First-principles data

crystal  space group  method  result
SrHfO3  Cmcm  r2SCAN  volume 13.5 Å³ per atom
titanium manganese rhodium germanide TiMnRhGe  F-43m, no. 216  LDA  volume 12.6 Å³ per atom
zinc zirconium oxide Zn2ZrO4  Pbam, no. 55  r2SCAN  lowest optical phonon at the zone centre (negative if imaginary) 58.89 cm⁻¹; mean lattice thermal conductivity at 300 K 8.754 W/(m K); mean lattice thermal conductivity at 300 K with a single isotope of each element 8.904 W/(m K)
Al2SeSTe  Cc  vdW-DF3-opt1  formation energy -0.85 eV per atom